DFT results

r²SCAN gives Sc3GaO (Pm-3m) a λ at the reflectance dip of 600 nm and a R at the reflectance dip of 50 %.
r²SCAN gives Sc4MgRh3 (P4/mmm) a λ at the reflectance dip of 530 nm and a R at the reflectance dip of 34 %.
r²SCAN gives LaCo2Al9 (P6/mmm) a λ at the reflectance dip of 460 nm and a R at the reflectance dip of 50 %.
r²SCAN gives Y2CuAl3 (P63/mmc) a λ at the reflectance dip of 400 nm and a R at the reflectance dip of 45 %.
r²SCAN gives Ca2CuZn3Ga4 (P-4m2) a λ at the reflectance dip of 520 nm and a R at the reflectance dip of 50 %.
r²SCAN predicts that SrNiSn3 (Cmmm) has a λ at the reflectance dip of 400 nm and a R at the reflectance dip of 47 %.
r2SCAN+rVV10 gives CaIn2Bi2 (I4/mmm) a λ at the reflectance dip of 570 nm and a R at the reflectance dip of 50 %.
r²SCAN gives Co2FeSi (P4/mmm) a λ at the reflectance dip of 660 nm and a R at the reflectance dip of 46 %.
r²SCAN predicts that NbFe (Pm-3m) has a λ at the reflectance dip of 590 nm and a R at the reflectance dip of 51 %.
r²SCAN predicts that TiSb (P213) has a λ at the reflectance dip of 520 nm and a R at the reflectance dip of 43 %.
r²SCAN predicts that YMnCoSi2 (I-4m2) has a λ at the reflectance dip of 400 nm and a R at the reflectance dip of 43 %.
r2SCAN+rVV10 gives La2PTe (R3m) a λ at the reflectance dip of 740 nm and a R at the reflectance dip of 18 %.
r2SCAN+rVV10 predicts that SrTi3Bi4 (Fmmm) has a λ at the reflectance dip of 430 nm and a R at the reflectance dip of 43 %.
r²SCAN gives ZrNb2Mo2 (Cmcm) a λ at the reflectance dip of 390 nm and a R at the reflectance dip of 52 %.
r²SCAN gives Sc4RhIr2 (R-3m) a λ at the reflectance dip of 390 nm and a R at the reflectance dip of 37 %.
r²SCAN predicts that LaMgAg (P-6m2) has a λ at the reflectance dip of 450 nm and a R at the reflectance dip of 49 %.